Relaxed structures from a DFT study of these cases:
- the reaction C6H6N* + H2O → aniline + OH* at a full inhibitor layer of aniline (bound by aniline + OH* → C6H6N* + H2O; 4.2 per nm²) on amorphous HfO2 with 6.7 OH per nm²
- H2O adsorbed on a full inhibitor layer of aniline (bound by aniline + OH* → C6H6N* + H2O; 4.2 per nm²) on amorphous HfO2 with 6.7 OH per nm²

They can include metastable forms and reference structures, such as a clean host or a free molecule. Learned potentials proposed many of the starting structures, and made any amorphous part.

A slab (C30H41Hf28N5O59), relaxed in r2SCAN+rVV10 with the first 49 atoms held:
163
Lattice="11.0452 0 0 -0.3012 10.8186 0 0 0 32.5" pbc="T T F"
H 3.936 6.808 6
O 4.147 7.473 6.655
H 0.503 1.544 7.021
H 2.618 3.776 7.005
O 1.034 0.885 7.479
O 1.971 3.436 7.627
H 6.892 8.544 7.691
O 1.544 9.102 7.869
O 9.528 8.735 8.066
Hf 3.057 7.979 8.209
H 4.377 10.627 8.22
O 2.018 6.307 8.3
O 4.565 9.685 8.312
O 6.901 8.257 8.61
Hf -0.088 9.996 8.559
O 10.165 4.413 8.75
Hf 2.333 1.742 8.914
O 4.261 1.958 8.916
Hf 1.026 4.792 8.981
H 6.879 6.044 8.958
O 9.872 0.572 9.287
O 6.962 5.309 9.578
O 7.571 2.533 9.751
Hf 8.725 8.243 9.782
O 1.72 0.124 9.932
Hf 5.617 9.168 10.042
O 1.548 3.061 10.13
Hf 8.717 4.309 10.109
O 3.958 7.954 10.117
Hf 5.618 2.347 10.356
O 9.403 6.454 10.389
O 10.53 9.066 10.431
O 5.564 0.263 10.567
Hf 8.797 1.012 10.78
O 7.66 9.826 10.836
O 0.983 5.385 10.872
O 5.046 4.194 10.951
O 6.887 7.56 10.973
O 9.74 2.813 11.216
Hf 6.206 5.764 11.69
O 1.466 8.172 11.661
Hf 0.733 10.249 11.7
Hf -0.152 6.857 11.828
Hf 0.517 3.438 11.92
O 7.726 4.499 11.956
O 4.279 2.079 12.061
O 6.846 1.814 12.203
Hf 3.387 7.977 12.179
O 5.192 9.052 12.168
O 9.984 0.178 12.238
O 1.01 1.498 12.347
O 4.179 6.125 12.353
O 2.797 10.172 12.543
Hf 5.16 0.286 12.643
O 10.272 5.035 12.578
Hf 4.045 3.954 12.811
O 9.392 8.108 12.784
Hf 7.364 8.719 12.77
O 2.072 4.04 13.159
O 6.746 6.898 13.475
Hf 7.472 3.149 13.58
O 5.801 4.338 13.618
O 6.675 10.469 13.561
O 0.448 9.91 13.713
O 0.371 6.863 13.901
Hf 10.769 1.066 13.966
O 8.844 1.734 14.25
O -0.062 3.152 14.185
O 2.999 8.109 14.27
O 4.413 0.095 14.545
Hf 10.225 5.135 14.557
Hf 10.142 8.6 14.725
O 3.87 2.848 14.831
O 8.276 4.699 14.837
Hf 2.214 10.079 14.769
O 7.935 8.742 14.883
H 5.665 5.016 14.999
O 1.567 1.241 15.072
O 6.54 1.955 15.071
Hf 1.863 3.342 15.097
O 3.22 5.271 15.214
Hf 7.923 0.181 15.251
O 9.638 10.505 15.313
Hf 7.477 6.67 15.365
Hf 1.873 6.812 15.371
O 9.487 6.814 15.597
O 0.744 5.021 15.786
O 0.933 8.63 15.841
Hf 4.844 1.491 15.918
O 5.787 5.443 15.919
O 6.018 10.783 16.623
H 7.409 3.819 16.845
N 3.042 10.693 16.866
Hf 4.13 4.859 17.006
H 3.817 10.073 17.109
H 0.789 0.641 17.163
O 8.814 0.978 17.243
O 2.515 3.48 17.155
N 6.952 7.484 17.261
N 2.731 6.683 17.428
H 3.479 7.379 17.495
H 5.962 7.393 17.464
H 6.184 10.359 17.478
H 9.562 7.988 17.578
N 5.072 2.858 17.737
H 9.201 0.293 17.816
H 8.293 1.569 17.811
H 2.177 2.884 17.838
C 7.426 3.528 17.887
H 0.467 5.423 18.03
C 2.714 0.288 18.054
C 1.382 0.731 18.064
H 9.452 4.158 18.165
C 7.516 8.347 18.164
C 8.908 8.565 18.22
H 4.367 2.527 18.398
C 6.281 2.972 18.47
C 8.581 3.716 18.64
H 6.06 5.932 18.612
C 1.941 6.875 18.59
N 5.088 5.657 18.714
C 0.772 6.134 18.789
H 5.654 8.822 19.146
C 6.721 9.035 19.113
C 0.827 1.286 19.214
H 10.846 1.637 19.184
C 9.462 9.425 19.157
H 10.54 9.531 19.189
H 4.462 0.015 19.283
C 3.431 0.362 19.262
H 3.23 8.38 19.416
C 2.322 7.803 19.562
H 2.899 4.446 19.653
C 6.342 2.582 19.814
C 0.024 6.313 19.945
C 8.633 3.328 19.976
C 4.782 5.443 20.041
C 7.284 9.906 20.036
H 10.152 5.75 20.076
C 8.659 10.123 20.061
H 5.453 2.183 20.29
C 2.862 0.893 20.412
C 1.557 1.377 20.394
C 3.606 4.767 20.414
C 7.505 2.754 20.552
H 9.534 3.476 20.559
C 1.575 7.969 20.718
H 6.642 10.411 20.75
H 6.561 6.381 20.808
H 9.101 10.796 20.786
C 0.421 7.221 20.92
C 5.643 5.863 21.073
H 3.446 0.945 21.324
H 1.117 1.807 21.284
H 1.898 8.689 21.461
H 7.518 2.457 21.594
C 3.303 4.536 21.747
H -0.171 7.356 21.817
H 2.378 4.028 21.996
C 5.338 5.617 22.401
C 4.166 4.953 22.755
H 6.024 5.951 23.172
H 3.926 4.773 23.795

A slab (C30H41Hf28N5O59), relaxed in r2SCAN+rVV10 with the first 49 atoms held:
163
Lattice="11.0452 0 0 -0.3012 10.8186 0 0 0 32.5" pbc="T T F"
H 3.936 6.808 6
O 4.147 7.473 6.655
H 0.503 1.544 7.021
H 2.618 3.776 7.005
O 1.034 0.885 7.479
O 1.971 3.436 7.627
H 6.892 8.544 7.691
O 1.544 9.102 7.869
O 9.528 8.735 8.066
Hf 3.057 7.979 8.209
H 4.377 10.627 8.22
O 2.018 6.307 8.3
O 4.565 9.685 8.312
O 6.901 8.257 8.61
Hf -0.088 9.996 8.559
O 10.165 4.413 8.75
Hf 2.333 1.742 8.914
O 4.261 1.958 8.916
Hf 1.026 4.792 8.981
H 6.879 6.044 8.958
O 9.872 0.572 9.287
O 6.962 5.309 9.578
O 7.571 2.533 9.751
Hf 8.725 8.243 9.782
O 1.72 0.124 9.932
Hf 5.617 9.168 10.042
O 1.548 3.061 10.13
Hf 8.717 4.309 10.109
O 3.958 7.954 10.117
Hf 5.618 2.347 10.356
O 9.403 6.454 10.389
O 10.53 9.066 10.431
O 5.564 0.263 10.567
Hf 8.797 1.012 10.78
O 7.66 9.826 10.836
O 0.983 5.385 10.872
O 5.046 4.194 10.951
O 6.887 7.56 10.973
O 9.74 2.813 11.216
Hf 6.206 5.764 11.69
O 1.466 8.172 11.661
Hf 0.733 10.249 11.7
Hf -0.152 6.857 11.828
Hf 0.517 3.438 11.92
O 7.726 4.499 11.956
O 4.279 2.079 12.061
O 6.846 1.814 12.203
Hf 3.387 7.977 12.179
O 5.192 9.052 12.168
O 9.973 0.191 12.256
O 1.01 1.498 12.349
O 4.183 6.131 12.36
Hf 5.159 0.293 12.644
O 10.276 5.038 12.588
O 2.789 10.178 12.566
Hf 4.045 3.953 12.813
O 9.411 8.124 12.784
Hf 7.39 8.681 12.755
O 2.075 4.041 13.156
O 6.794 6.867 13.443
O 6.701 10.457 13.502
Hf 7.48 3.165 13.571
O 5.799 4.324 13.623
O 0.433 9.922 13.724
O 0.372 6.876 13.914
Hf 10.783 1.078 13.981
O -0.044 3.157 14.204
O 8.858 1.763 14.269
O 3.038 8.083 14.278
Hf 10.202 5.158 14.569
O 4.169 10.812 14.574
O 3.869 2.803 14.804
O 8.267 4.697 14.83
Hf 10.135 8.613 14.752
Hf 2.204 10.091 14.789
O 7.95 8.778 14.873
O 6.511 1.886 14.985
H 5.729 4.886 15.035
H 4.62 8.001 14.972
O 1.591 1.232 15.077
Hf 1.874 3.361 15.104
Hf 7.919 0.161 15.15
O 3.228 5.245 15.217
Hf 7.399 6.695 15.426
Hf 1.878 6.782 15.399
O 9.629 10.559 15.382
O 9.444 6.835 15.565
O 5.363 8.003 15.624
O 0.739 5.033 15.799
O 0.962 8.636 15.834
H 5.56 8.935 15.817
Hf 4.843 1.481 15.903
O 5.844 5.294 15.966
H 7.536 3.425 16.68
O 6.197 10.763 16.661
N 3.098 10.684 16.866
Hf 4.18 4.832 17.04
H 3.849 10.03 17.098
H 0.85 0.614 17.223
O 2.551 3.46 17.151
N 2.787 6.676 17.424
N 7.202 7.31 17.445
H 3.537 7.372 17.456
H 6.417 10.409 17.543
H 6.205 7.303 17.639
N 5.126 2.795 17.704
C 7.555 3.203 17.737
H 9.809 7.85 17.711
H 2.219 2.858 17.834
H 9.648 3.616 17.913
C 2.796 0.283 18.073
C 1.467 0.722 18.105
H 0.55 5.392 18.087
C 7.77 8.247 18.275
C 9.157 8.472 18.311
H 4.434 2.5 18.396
C 6.371 2.862 18.399
C 8.744 3.325 18.444
C 2.034 6.85 18.616
H 6.096 5.784 18.656
N 5.112 5.549 18.77
C 0.881 6.093 18.844
C 6.963 9.015 19.148
H 5.896 8.8 19.19
C 9.701 9.41 19.173
H 10.777 9.527 19.196
H 4.575 0.016 19.262
C 3.542 0.359 19.262
C 0.933 1.278 19.264
H 10.944 1.602 19.254
H 3.343 8.349 19.422
C 2.443 7.764 19.589
C 6.42 2.629 19.777
C 8.783 3.108 19.817
H 2.935 4.37 19.764
C 0.174 6.242 20.03
C 7.52 9.96 20.002
C 8.894 10.171 20.016
C 4.805 5.401 20.109
H 10.314 5.664 20.181
H 5.503 2.402 20.311
C 2.995 0.892 20.42
C 1.689 1.374 20.426
H 9.708 3.226 20.37
C 7.612 2.755 20.476
C 3.633 4.739 20.512
H 9.631 0.083 20.686
H 6.876 10.527 20.665
H 6.582 6.38 20.824
C 1.737 7.902 20.773
C 0.599 7.137 21.004
C 5.667 5.873 21.115
H 3.597 0.947 21.32
H 1.266 1.803 21.326
H 7.616 2.596 21.548
H 2.081 8.61 21.518
C 3.329 4.574 21.854
H 0.04 7.251 21.924
H 2.406 4.076 22.129
C 5.361 5.692 22.454
C 4.19 5.045 22.84
H 6.046 6.065 23.208
H 3.951 4.915 23.888

A slab (C30H39Hf28N5O58), relaxed in r2SCAN+rVV10 with the first 49 atoms held:
160
Lattice="11.0452 0 0 -0.3012 10.8186 0 0 0 32.5" pbc="T T F"
H 3.936 6.808 6
O 4.147 7.473 6.655
H 0.503 1.544 7.021
H 2.618 3.776 7.005
O 1.034 0.885 7.479
O 1.971 3.436 7.627
H 6.892 8.544 7.691
O 1.544 9.102 7.869
O 9.528 8.735 8.066
Hf 3.057 7.979 8.209
H 4.377 10.627 8.22
O 2.018 6.307 8.3
O 4.565 9.685 8.312
O 6.901 8.257 8.61
Hf -0.088 9.996 8.559
O 10.165 4.413 8.75
Hf 2.333 1.742 8.914
O 4.261 1.958 8.916
Hf 1.026 4.792 8.981
H 6.879 6.044 8.958
O 9.872 0.572 9.287
O 6.962 5.309 9.578
O 7.571 2.533 9.751
Hf 8.725 8.243 9.782
O 1.72 0.124 9.932
Hf 5.617 9.168 10.042
O 1.548 3.061 10.13
Hf 8.717 4.309 10.109
O 3.958 7.954 10.117
Hf 5.618 2.347 10.356
O 9.403 6.454 10.389
O 10.53 9.066 10.431
O 5.564 0.263 10.567
Hf 8.797 1.012 10.78
O 7.66 9.826 10.836
O 0.983 5.385 10.872
O 5.046 4.194 10.951
O 6.887 7.56 10.973
O 9.74 2.813 11.216
Hf 6.206 5.764 11.69
O 1.466 8.172 11.661
Hf 0.733 10.249 11.7
Hf -0.152 6.857 11.828
Hf 0.517 3.438 11.92
O 7.726 4.499 11.956
O 4.279 2.079 12.061
O 6.846 1.814 12.203
Hf 3.387 7.977 12.179
O 5.192 9.052 12.168
O 9.962 0.187 12.263
O 1.002 1.493 12.349
O 4.178 6.126 12.35
Hf 5.152 0.294 12.648
O 10.276 5.036 12.581
O 2.79 10.182 12.553
Hf 4.046 3.956 12.815
O 9.397 8.109 12.789
Hf 7.377 8.697 12.756
O 2.074 4.037 13.156
O 6.746 6.891 13.475
O 6.696 10.461 13.512
Hf 7.476 3.153 13.568
O 5.806 4.339 13.612
O 0.434 9.918 13.723
O 0.367 6.871 13.909
Hf 10.773 1.071 13.985
O -0.055 3.152 14.187
O 8.848 1.753 14.302
O 2.994 8.101 14.265
O 4.448 0.034 14.565
Hf 10.229 5.146 14.561
Hf 10.142 8.615 14.747
O 3.87 2.83 14.814
O 8.284 4.698 14.824
Hf 2.22 10.071 14.779
O 6.488 1.905 14.946
O 7.933 8.754 14.872
H 5.697 4.961 15.005
O 1.575 1.234 15.081
Hf 1.871 3.342 15.099
Hf 7.899 0.153 15.175
O 3.225 5.263 15.21
Hf 7.471 6.662 15.373
Hf 1.884 6.804 15.379
O 9.618 10.541 15.378
O 9.482 6.825 15.598
O 0.753 5.016 15.784
O 0.941 8.638 15.842
Hf 4.851 1.489 15.912
O 5.816 5.387 15.927
H 7.549 3.391 16.635
O 6.517 0.156 16.716
N 3.099 10.686 16.867
Hf 4.154 4.849 17.007
O 2.548 3.457 17.149
H 3.86 10.045 17.108
H 0.825 0.529 17.227
N 6.867 7.469 17.225
N 2.738 6.676 17.435
H 5.933 7.193 17.511
H 3.49 7.364 17.525
H 9.4 8.275 17.5
H 6.287 10.422 17.515
N 5.135 2.865 17.687
C 7.561 3.257 17.706
H 2.194 2.886 17.846
H 9.659 3.658 17.86
H 0.454 5.407 17.998
C 2.794 0.312 18.062
C 1.447 0.697 18.096
C 7.339 8.41 18.109
C 8.688 8.802 18.125
H 4.444 2.574 18.382
C 6.373 2.971 18.384
C 8.749 3.42 18.407
C 1.858 6.944 18.52
N 5.066 5.613 18.745
H 6.076 5.731 18.708
C 0.687 6.2 18.696
C 9.143 9.766 19.009
H 10.197 10.008 19.009
H 5.448 8.674 19.115
C 6.48 9.016 19.056
H 4.595 0.167 19.236
C 3.552 0.473 19.236
C 0.91 1.291 19.236
H 10.911 1.585 19.229
H 3.053 8.549 19.298
C 2.143 7.97 19.422
H 2.802 4.539 19.641
C 6.413 2.839 19.775
C 8.781 3.3 19.793
C -0.165 6.485 19.756
H 9.966 5.911 19.866
C 6.949 9.98 19.941
C 8.281 10.379 19.914
C 4.632 5.609 20.061
H 5.491 2.658 20.318
H 9.707 3.447 20.338
C 3.002 1.045 20.375
C 1.68 1.48 20.378
C 3.412 5.006 20.41
C 7.603 3.007 20.469
C 1.294 8.243 20.483
H 8.943 0.319 20.596
C 0.132 7.5 20.658
H 6.266 10.42 20.66
H 6.352 6.633 20.85
C 5.397 6.177 21.094
H 1.543 9.043 21.17
H 3.615 1.164 21.262
H 1.256 1.944 21.26
H 10.502 7.722 21.475
H 7.601 2.924 21.55
C 2.952 5.02 21.717
H 1.991 4.572 21.945
C 4.94 6.17 22.403
C 3.71 5.603 22.727
H 5.55 6.618 23.179
H 3.352 5.612 23.748

A slab (C24H34Hf28N4O59), relaxed in r2SCAN+rVV10 with the first 49 atoms held:
149
Lattice="11.0452 0 0 -0.3012 10.8186 0 0 0 32.5" pbc="T T F"
H 3.936 6.808 6
O 4.147 7.473 6.655
H 0.503 1.544 7.021
H 2.618 3.776 7.005
O 1.034 0.885 7.479
O 1.971 3.436 7.627
H 6.892 8.544 7.691
O 1.544 9.102 7.869
O 9.528 8.735 8.066
Hf 3.057 7.979 8.209
H 4.377 10.627 8.22
O 2.018 6.307 8.3
O 4.565 9.685 8.312
O 6.901 8.257 8.61
Hf -0.088 9.996 8.559
O 10.165 4.413 8.75
Hf 2.333 1.742 8.914
O 4.261 1.958 8.916
Hf 1.026 4.792 8.981
H 6.879 6.044 8.958
O 9.872 0.572 9.287
O 6.962 5.309 9.578
O 7.571 2.533 9.751
Hf 8.725 8.243 9.782
O 1.72 0.124 9.932
Hf 5.617 9.168 10.042
O 1.548 3.061 10.13
Hf 8.717 4.309 10.109
O 3.958 7.954 10.117
Hf 5.618 2.347 10.356
O 9.403 6.454 10.389
O 10.53 9.066 10.431
O 5.564 0.263 10.567
Hf 8.797 1.012 10.78
O 7.66 9.826 10.836
O 0.983 5.385 10.872
O 5.046 4.194 10.951
O 6.887 7.56 10.973
O 9.74 2.813 11.216
Hf 6.206 5.764 11.69
O 1.466 8.172 11.661
Hf 0.733 10.249 11.7
Hf -0.152 6.857 11.828
Hf 0.517 3.438 11.92
O 7.726 4.499 11.956
O 4.279 2.079 12.061
O 6.846 1.814 12.203
Hf 3.387 7.977 12.179
O 5.192 9.052 12.168
O 9.946 0.178 12.262
O 0.983 1.48 12.336
O 4.167 6.111 12.329
O 2.791 10.171 12.54
Hf 5.163 0.3 12.647
O 10.282 5.033 12.573
Hf 4.032 4.001 12.76
O 9.395 8.098 12.792
Hf 7.373 8.683 12.763
O 2.094 3.903 13.186
O 6.732 6.87 13.47
O 6.691 10.447 13.524
Hf 7.454 3.12 13.606
O 5.761 4.269 13.626
O 0.436 9.908 13.715
O 0.381 6.855 13.898
Hf 10.765 1.065 13.979
O -0.081 3.146 14.188
O 3.012 8.109 14.249
O 8.834 1.732 14.31
O 4.406 0.128 14.526
Hf 10.228 5.126 14.553
Hf 10.154 8.6 14.747
O 8.281 4.676 14.822
Hf 2.228 10.073 14.758
O 7.921 8.725 14.878
O 6.484 1.873 15.013
H 5.72 4.936 14.978
O 1.547 1.231 15.073
O 3.228 5.268 15.096
Hf 7.907 0.123 15.187
Hf 1.855 3.305 15.163
O 3.877 2.889 15.311
Hf 7.48 6.637 15.383
Hf 1.909 6.793 15.352
O 9.618 10.517 15.356
O 9.494 6.805 15.585
O 0.747 5.006 15.789
O 0.959 8.633 15.831
O 5.836 5.352 15.902
Hf 4.903 1.331 16.071
O 3.1 10.653 16.696
O 6.549 0.059 16.751
H 7.417 3.303 16.802
Hf 4.143 4.675 16.876
O 2.35 3.548 17.282
N 6.981 7.369 17.288
N 2.773 6.614 17.375
H 9.466 8.372 17.384
H 3.594 7.22 17.452
H 6.294 10.274 17.516
H 2.551 10.586 17.484
H 6.082 7.039 17.632
H 1.665 4.052 17.74
N 5.039 2.688 17.841
C 7.433 3.187 17.878
H 0.327 5.643 17.895
H 9.5 3.715 18.03
C 8.748 8.882 18.017
C 7.439 8.375 18.108
H 4.292 2.531 18.518
C 1.93 6.968 18.457
C 6.256 2.848 18.556
C 8.605 3.435 18.579
H 6.063 5.441 18.581
N 5.047 5.467 18.627
C 0.68 6.361 18.626
H 10.183 10.305 18.692
C 9.165 9.947 18.8
C 6.594 8.959 19.08
H 5.598 8.547 19.215
H 3.288 8.427 19.256
C 2.316 7.955 19.37
H 2.767 4.559 19.67
C -0.138 6.715 19.693
C 8.31 10.533 19.727
H 9.935 6.242 19.791
C 6.299 2.738 19.949
C 7.029 10.012 19.876
C 8.636 3.349 19.967
C 4.662 5.542 19.957
H 8.934 0.556 20.325
C 3.425 5.036 20.389
C 1.497 8.299 20.434
H 5.39 2.504 20.494
H 9.548 3.557 20.513
C 7.474 2.994 20.643
H 6.479 6.48 20.628
C 0.264 7.679 20.606
H 6.353 10.437 20.61
C 5.504 6.108 20.931
H 1.831 9.051 21.14
H 10.664 7.958 21.429
H 7.472 2.931 21.725
C 3.026 5.141 21.712
H 2.055 4.757 22.005
C 5.107 6.196 22.255
C 3.859 5.726 22.658
H 5.778 6.641 22.981
H 3.549 5.804 23.693
